First-principles data

* TiMnRhSi (space group F-43m): r2SCAN density of states effective mass for electrons 2.1 m0, effective density of states in the conduction band at 300 K 7.7e+19 per cm³, CB1–CB2 separation 0.00 eV, hole eff. mass 0.51 m0, density-of-states mass m_d* for holes 0.99 m0, N_v at 300 K 2.5e+19 per cm³
* K3H2Cl (space group P-3m1): r2SCAN+rVV10 density of states effective mass for electrons 0.59 m0, effective density of states in the conduction band at 300 K 1.1e+19 per cm³, CB1–CB2 separation 1.28 eV, hole eff. mass 8.5 m0, density-of-states mass m_d* for holes 26 m0, N_v at 300 K 3.3e+21 per cm³
* NaLiBa2Cl6 (space group P21/c): r2SCAN+rVV10 density of states effective mass for electrons 5.0 m0, effective density of states in the conduction band at 300 K 2.8e+20 per cm³, CB1–CB2 separation 0.00 eV, hole eff. mass 3.1 m0, density-of-states mass m_d* for holes 3.0 m0, N_v at 300 K 1.3e+20 per cm³
* Na2SrThSe4 (space group P2/m): r2SCAN+rVV10 density of states effective mass for electrons 0.98 m0, effective density of states in the conduction band at 300 K 2.4e+19 per cm³, CB1–CB2 separation 0.82 eV, hole eff. mass 1.7 m0, density-of-states mass m_d* for holes 5.4 m0, N_v at 300 K 3.1e+20 per cm³
* Li2SiOS2 (space group Cmc21): r2SCAN density of states effective mass for electrons 0.97 m0, effective density of states in the conduction band at 300 K 2.4e+19 per cm³, CB1–CB2 separation 1.35 eV, hole eff. mass 1.4 m0, density-of-states mass m_d* for holes 1.8 m0, N_v at 300 K 6.2e+19 per cm³
* Na3Sr3BiSb2 (space group P-62m): r2SCAN+rVV10 density of states effective mass for electrons 0.21 m0, effective density of states in the conduction band at 300 K 2.4e+18 per cm³, CB1–CB2 separation 0.19 eV, hole eff. mass 0.51 m0, density-of-states mass m_d* for holes 0.76 m0, N_v at 300 K 1.7e+19 per cm³
* PbLuCuSe3 (space group Cmcm): r2SCAN density of states effective mass for electrons 1.6 m0, effective density of states in the conduction band at 300 K 5e+19 per cm³, CB1–CB2 separation 0.29 eV, hole eff. mass 0.82 m0, density-of-states mass m_d* for holes 1.1 m0, N_v at 300 K 3.1e+19 per cm³
* RbZnCl3 (space group Cmc21): r2SCAN+rVV10 density of states effective mass for electrons 0.43 m0, effective density of states in the conduction band at 300 K 7e+18 per cm³, CB1–CB2 separation 1.07 eV, hole eff. mass 2.2 m0, density-of-states mass m_d* for holes 4.4 m0, N_v at 300 K 2.3e+20 per cm³
* C15H10F6S2 (space group P-1): r2SCAN+rVV10 density of states effective mass for electrons 12 m0, effective density of states in the conduction band at 300 K 1.1e+21 per cm³, CB1–CB2 separation 0.05 eV, hole eff. mass 12 m0, density-of-states mass m_d* for holes 13 m0, N_v at 300 K 1.1e+21 per cm³
* Rb3Ta2AsS11 (space group Cc): r2SCAN+rVV10 density of states effective mass for electrons 3.5 m0, effective density of states in the conduction band at 300 K 1.6e+20 per cm³, CB1–CB2 separation 0.00 eV, hole eff. mass 7.1 m0, density-of-states mass m_d* for holes 8.9 m0, N_v at 300 K 6.6e+20 per cm³
* Cs2GdYTe4 (space group P-3m1): r2SCAN+rVV10 density of states effective mass for electrons 1.0 m0, effective density of states in the conduction band at 300 K 2.6e+19 per cm³, gap to the next-higher conduction band in the same spin channel 0.02 eV, hole eff. mass 0.72 m0, density-of-states mass m_d* for holes 2.3 m0, N_v at 300 K 8.9e+19 per cm³
* CsTlTe2 (space group I4/mcm): r2SCAN+rVV10 density of states effective mass for electrons 0.27 m0, effective density of states in the conduction band at 300 K 3.5e+18 per cm³, CB1–CB2 separation 1.40 eV, hole eff. mass 0.97 m0, density-of-states mass m_d* for holes 1.7 m0, N_v at 300 K 5.8e+19 per cm³
* Cs2Yb2BiAs (space group P4mm): r2SCAN+rVV10 density of states effective mass for electrons 0.43 m0, effective density of states in the conduction band at 300 K 7e+18 per cm³, CB1–CB2 separation 0.10 eV, valence-band separation E_v1 − E_v2 0.00 eV
* NaMoSiO5 (space group C2/c): r2SCAN+U density of states effective mass for electrons 1.9 m0, effective density of states in the conduction band at 300 K 6.4e+19 per cm³, gap to the next-higher conduction band in the same spin channel 0.00 eV, separation between E_c↑ and E_c↓ 0.74 eV, hole eff. mass 1.5 m0, density-of-states mass m_d* for holes 1.5 m0
* Ca4Ta2O9 (space group Pbcn): r2SCAN density of states effective mass for electrons 4.5 m0, effective density of states in the conduction band at 300 K 2.4e+20 per cm³, CB1–CB2 separation 0.00 eV, hole eff. mass 14 m0, density-of-states mass m_d* for holes 11 m0, N_v at 300 K 8.8e+20 per cm³
* MnIn2Se3S (space group P1): r2SCAN+rVV10 density of states effective mass for electrons 0.23 m0, effective density of states in the conduction band at 300 K 2.8e+18 per cm³, gap to the next-higher conduction band in the same spin channel 0.77 eV, hole eff. mass 1.3 m0, density-of-states mass m_d* for holes 2.3 m0, N_v at 300 K 8.5e+19 per cm³
* ZnBeTe2 (space group Cm): r2SCAN+rVV10 density of states effective mass for electrons 1.2 m0, effective density of states in the conduction band at 300 K 3.2e+19 per cm³, CB1–CB2 separation 0.14 eV, hole eff. mass 0.55 m0, density-of-states mass m_d* for holes 0.67 m0, N_v at 300 K 1.4e+19 per cm³
* KNa2NpF6 (space group R3): r2SCAN density of states effective mass for electrons 0.98 m0, effective density of states in the conduction band at 300 K 2.4e+19 per cm³, gap to the next-higher conduction band in the same spin channel 0.28 eV, separation between E_c↑ and E_c↓ 0.21 eV, density-of-states mass m_d* for holes 17 m0, N_v at 300 K 1.7e+21 per cm³
* Ca2Zn2P3 (space group C2/m): r2SCAN density of states effective mass for electrons 1.2 m0, effective density of states in the conduction band at 300 K 3.5e+19 per cm³, CB1–CB2 separation 0.18 eV, hole eff. mass 0.43 m0, density-of-states mass m_d* for holes 1.1 m0, N_v at 300 K 2.9e+19 per cm³
* In2CrSnCl6 (space group P-1): r2SCAN+U+rVV10 density of states effective mass for electrons 4.7 m0, effective density of states in the conduction band at 300 K 2.5e+20 per cm³, gap to the next-higher conduction band in the same spin channel 0.92 eV, hole eff. mass 2.2 m0, density-of-states mass m_d* for holes 2.5 m0, N_v at 300 K 1e+20 per cm³
* Sr6Nb2O11 (space group P1): r2SCAN density of states effective mass for electrons 1.6 m0, effective density of states in the conduction band at 300 K 5.2e+19 per cm³, CB1–CB2 separation 0.02 eV, hole eff. mass 8.8 m0, density-of-states mass m_d* for holes 10 m0, N_v at 300 K 7.9e+20 per cm³
* RbSmO2 (space group R-3m): r2SCAN density of states effective mass for electrons 1.3 m0, effective density of states in the conduction band at 300 K 3.9e+19 per cm³, CB1–CB2 separation 2.35 eV, hole eff. mass 2.4 m0, density-of-states mass m_d* for holes 7.6 m0, N_v at 300 K 5.3e+20 per cm³
* VSbO2Cl (space group P21/m): r2SCAN+U density of states effective mass for electrons 1.3 m0, effective density of states in the conduction band at 300 K 3.9e+19 per cm³, gap to the next-higher conduction band in the same spin channel 1.21 eV, hole eff. mass 2.9 m0, density-of-states mass m_d* for holes 5.9 m0, N_v at 300 K 3.6e+20 per cm³
* GeO (space group P212121): r2SCAN density of states effective mass for electrons 0.68 m0, effective density of states in the conduction band at 300 K 1.4e+19 per cm³, CB1–CB2 separation 0.39 eV, hole eff. mass 1.0 m0, density-of-states mass m_d* for holes 1.5 m0, N_v at 300 K 4.8e+19 per cm³
* C13H16N2O4 (space group P-1): r2SCAN+rVV10 density of states effective mass for electrons 6.3 m0, effective density of states in the conduction band at 300 K 4e+20 per cm³, CB1–CB2 separation 0.01 eV, hole eff. mass 1.2 m0, density-of-states mass m_d* for holes 2.7 m0, N_v at 300 K 1.1e+20 per cm³
* Ba3CeAl2O8 (space group P-3m1): r2SCAN density of states effective mass for electrons 42 m0, effective density of states in the conduction band at 300 K 6.9e+21 per cm³, CB1–CB2 separation 0.24 eV, hole eff. mass 6.8 m0, density-of-states mass m_d* for holes 10 m0, N_v at 300 K 8.2e+20 per cm³
* Ba2Ag2Se3 (space group C2/m): r2SCAN+rVV10 density of states effective mass for electrons 0.23 m0, effective density of states in the conduction band at 300 K 2.7e+18 per cm³, CB1–CB2 separation 0.71 eV, hole eff. mass 0.75 m0, density-of-states mass m_d* for holes 1.2 m0, N_v at 300 K 3.1e+19 per cm³
* CsNaZrSe3 (space group Cmcm): r2SCAN+rVV10 density of states effective mass for electrons 1.1 m0, effective density of states in the conduction band at 300 K 2.8e+19 per cm³, CB1–CB2 separation 0.92 eV, hole eff. mass 1.1 m0, density-of-states mass m_d* for holes 2.7 m0, N_v at 300 K 1.1e+20 per cm³
* CsHgNpS3 (space group Cmcm): r2SCAN+rVV10 density of states effective mass for electrons 0.30 m0, effective density of states in the conduction band at 300 K 4.1e+18 per cm³, gap to the next-higher conduction band in the same spin channel 0.72 eV, separation between E_c↑ and E_c↓ 0.02 eV, hole eff. mass 1.2 m0, density-of-states mass m_d* for holes 2.6 m0
* high-temperature monoclinic BiPO4: r2SCAN density of states effective mass for electrons 0.99 m0, effective density of states in the conduction band at 300 K 2.5e+19 per cm³, CB1–CB2 separation 0.45 eV, hole eff. mass 0.89 m0, density-of-states mass m_d* for holes 1.7 m0, N_v at 300 K 5.5e+19 per cm³
* TaMnCoGa (space group F-43m): r2SCAN density of states effective mass for electrons 3.4 m0, effective density of states in the conduction band at 300 K 1.6e+20 per cm³, CB1–CB2 separation 0.17 eV, hole eff. mass 0.57 m0, density-of-states mass m_d* for holes 1.1 m0, N_v at 300 K 2.8e+19 per cm³
* B3 BeTe: r2SCAN density of states effective mass for electrons 1.1 m0, effective density of states in the conduction band at 300 K 2.8e+19 per cm³, CB1–CB2 separation 0.63 eV, hole eff. mass 0.41 m0, density-of-states mass m_d* for holes 1.4 m0, N_v at 300 K 4.1e+19 per cm³